{"compound": "Lu3Sc3In2O", "space_group": "Fmm2", "method": "MACE-MPA-0 (machine-learned potential)", "bulk modulus [GPa]": 64}